First-principles data

Pb$_3$SnO (lead tin oxide) [#221], in the unit cell of Ca$_3$SnO
functional: SevenNet-l3i5 (machine-learned potential)
C$_{11}$: 39.73 GPa
C$_{12}$: -29.25 GPa
C$_{44}$: -1.47 GPa

PdNiCu4Ga4 [P4mm]
functional: SevenNet-0 (machine-learned potential)
remark: doubtful: it relaxed to a cell whose proportions differ from the given one's by over 8%
C$_{11}$: 120.9 GPa
C$_{12}$: 129.1 GPa
C$_{13}$: 118.2 GPa
C$_{33}$: 210.2 GPa
C$_{44}$: 27.28 GPa

K$_3$As$_5$O$_9$ [#157]
functional: PBEsol
remark: doubtful: the cell is unstable against strain in DFT
C$_{11}$: 28.64 GPa
C$_{12}$: 8.68 GPa
C$_{13}$: 0.59 GPa
C$_{33}$: 20.59 GPa
C$_{44}$: -11.11 GPa

Sb (antimony) [#225]
functional: CHGNet 0.3.0 (machine-learned potential)
C$_{11}$: 11.74 GPa
C$_{12}$: 23.70 GPa
C$_{44}$: -3.00 GPa

Ge3Sb4 [P63/m]
functional: r2SCAN
C$_{11}$: 43.52 GPa
C$_{12}$: 19.87 GPa
C$_{13}$: 24.15 GPa
C$_{33}$: 64.46 GPa
C$_{44}$: -5.30 GPa

CeTi$_2$Si$_2$Sb [#99]
functional: MACE-MPA-0 (machine-learned potential)
C$_{11}$: 104.5 GPa
C$_{12}$: 67.59 GPa
C$_{13}$: 34.15 GPa
C$_{33}$: 79.22 GPa
C$_{44}$: -22.32 GPa

YTaO$_4$ (yttrium tantalate) [#119]
functional: PBEsol
remark: doubtful: the cell is unstable against strain in DFT
C$_{11}$: 348.2 GPa
C$_{12}$: 95.75 GPa
C$_{13}$: 124.1 GPa
C$_{33}$: 201.2 GPa
C$_{44}$: -261.4 GPa

CdSnO$_2$ (cadmium tin oxide) [#99], pressure: 2 GPa
functional: PBE+D3(BJ)
C$_{11}$: 51.87 GPa
C$_{12}$: 84.59 GPa
C$_{13}$: 32.38 GPa
C$_{33}$: 42.73 GPa
C$_{44}$: -17.19 GPa

BaB12Si [P4/mmm]
functional: SevenNet-l3i5 (machine-learned potential)
C$_{11}$: 293.9 GPa
C$_{12}$: 57.38 GPa
C$_{13}$: 56.15 GPa
C$_{33}$: 314.3 GPa
C$_{44}$: -7.82 GPa

CaZnNI [#160]
functional: PBE
remark: doubtful: the cell is unstable against strain in DFT
C$_{11}$: 109.8 GPa
C$_{12}$: 57.35 GPa
C$_{13}$: 18.09 GPa
C$_{33}$: 76.66 GPa
C$_{44}$: -17.08 GPa

In$_2$GaAs$_3$ (indium gallium arsenide) [#119]
functional: r2SCAN
C$_{11}$: 112.1 GPa
C$_{12}$: 24.75 GPa
C$_{13}$: 46.19 GPa
C$_{33}$: 92.58 GPa

Cd-Ag-Sn compound CdAg$_2$Sn [#216]
functional: PET-OMat-S (machine-learned potential)
C$_{11}$: 42.06 GPa
C$_{12}$: 66.16 GPa
C$_{44}$: 10.64 GPa

Au3Br2I [I4/mmm]
functional: MACE-MPA-0 (machine-learned potential)
remark: doubtful: it relaxed to a cell whose proportions differ from the given one's by over 8%
C$_{11}$: 29.33 GPa
C$_{12}$: 18.13 GPa
C$_{13}$: 45.52 GPa
C$_{33}$: 112.8 GPa
C$_{44}$: 7.44 GPa

Li$_2$NbSe$_2$ (lithium niobium selenide) [#115]
functional: WC
remark: doubtful: the cell is unstable against strain in DFT
C$_{11}$: -190.0 GPa
C$_{12}$: 264.7 GPa
C$_{13}$: 22.73 GPa
C$_{33}$: 41.26 GPa
C$_{44}$: -11.65 GPa

SnZnSeTe [#156]
functional: SevenNet-l3i5 (machine-learned potential)
C$_{11}$: 48.71 GPa
C$_{12}$: 21.97 GPa
C$_{13}$: 14.71 GPa
C$_{33}$: 46.35 GPa
C$_{44}$: -1.10 GPa

Ce$_2$BiAlO$_6$ (cerium bismuth aluminum oxide) [#123]
functional: MACE-MPA-0 (machine-learned potential)
C$_{11}$: 225.3 GPa
C$_{12}$: 156.9 GPa
C$_{13}$: 75.10 GPa
C$_{33}$: 261.1 GPa
C$_{44}$: -21.83 GPa

B2 TiRh
functional: SevenNet-0 (machine-learned potential)
remark: doubtful: the cell is unstable against strain in DFT
C$_{11}$: 178.3 GPa
C$_{12}$: 186.2 GPa
C$_{44}$: 37.30 GPa

Ag-Pb compound Ag$_2$Pb [#225]
functional: PET-OMat-S (machine-learned potential)
C$_{11}$: 43.55 GPa
C$_{12}$: 52.92 GPa
C$_{44}$: -9.27 GPa

Bi2O2S [I4/mmm], on the lattice of Bi2O2Se
functional: PET-OMAD-S (machine-learned potential)
C$_{11}$: 147.4 GPa
C$_{12}$: 50.21 GPa
C$_{13}$: 35.17 GPa
C$_{33}$: 116.8 GPa
C$_{44}$: -16.75 GPa

LaSi2 [P4332]
functional: PBE
remark: doubtful: the cell is unstable against strain in DFT
C$_{11}$: -83.49 GPa
C$_{12}$: 159.2 GPa
C$_{44}$: 18.57 GPa

Nb [Fm-3m]
functional: PBEsol
remark: doubtful: the cell is unstable against strain in DFT
C$_{11}$: -21.95 GPa
C$_{12}$: 272.6 GPa
C$_{44}$: -61.22 GPa

In-Au-Sn compound InAu$_2$Sn [#216]
functional: MACE-MPA-0 (machine-learned potential)
C$_{11}$: 55.89 GPa
C$_{12}$: 77.28 GPa
C$_{44}$: -12.54 GPa

BiVC2 [R3m]
functional: MACE-MPA-0+D3(BJ) (machine-learned potential)
C$_{11}$: 151.4 GPa
C$_{12}$: 89.36 GPa
C$_{13}$: 74.83 GPa
C$_{33}$: 143.1 GPa
C$_{44}$: -16.55 GPa

La$_2$Au$_4$GaSb (lanthanum gold gallium antimonide) [#166]
functional: PET-MAD-S 1.6 (machine-learned potential)
C$_{11}$: 74.99 GPa
C$_{12}$: 83.43 GPa
C$_{13}$: 66.71 GPa
C$_{33}$: 95.08 GPa
C$_{44}$: 1.01 GPa